First-principles data

| Crystal | Symmetry | Case | Theory | Result |
|---|---|---|---|---|
| α-cristobalite silicon(IV) oxide | P4₁2₁2, no. 92 | under 3 GPa pressure | PBEsol | lowest optical phonon frequency at Γ (imaginary shown as negative) 79.36 cm^-1 |
| Co₃Mn₃Ni₄ | P4mm, no. 99 | - | PBE | enthalpy of formation 0.04 eV/atom |